Calculated properties

Sb 6-atom cluster on α-cristobalite SiO₂(101) with 4.9 F per square nanometre, most stable structure located, not reacted with the substrate / GGA-PBEsol (remark: the same calculation in r2SCAN+rVV10 missed its lab check) / binding energy per atom against isolated adatoms (positive if bound): 2.57 eV / energy to detach one atom as an isolated adatom: 3.14 eV / binding energy per atom against free atoms (positive if bound): 2.59 eV / energy to split into adsorbed clusters of 4 and 2 atoms: 1.45 eV / energy to split into adsorbed clusters of 3 and 3 atoms: 3.19 eV
a 3-atom Cu cluster on bare TiN(111), ending in Ti, lowest form found, unreacted with the surface / r²SCAN+rVV10 (remark: this method missed its lab check; the program warned about an electronic state; the slab's magnetism may be an artefact) / binding energy per atom against isolated adatoms (positive if bound): 0.24 eV / energy to detach one atom as an isolated adatom: 0.45 eV / energy per atom relative to the bulk metal: 0.08 eV / binding energy per atom against free atoms (positive if bound): 4.06 eV